Simulation summary

* beta-Ga2O3, vacant Ga lattice site, octahedral Ga site, charge -3: DFT-PBEsol (remark: a lower structure may have been missed; this charge state may not be the stable one) d(vacancy–O) for the closest O 1.98 Å, d(vacancy–O) for the 2nd nearest O 2.23 Å, distance from the vacancy site to the 3rd–4th closest O atoms 2.25 Å, separation between the vacant lattice site and each of its 5th to 6th nearest oxygen atoms 2.29 Å
* monoclinic HfO2 (P21/c), vacancy on O's site, fourfold O site, charge +2: DFT-r2SCAN (remark: a lower structure may have been missed; this charge state may not be the stable one) d(vacancy–O) for the closest O 2.19 Å, d(vacancy–O) for the 2nd nearest O 2.31 Å, distance from the vacancy site to its 2 nearest Hf neighbors 2.34 Å, d(vacancy–Hf) for the 3rd closest Hf 2.39 Å, separation between the vacancy and its 4th closest Hf atom 2.42 Å, d(vacancy–O) for the 3rd closest O 2.46 Å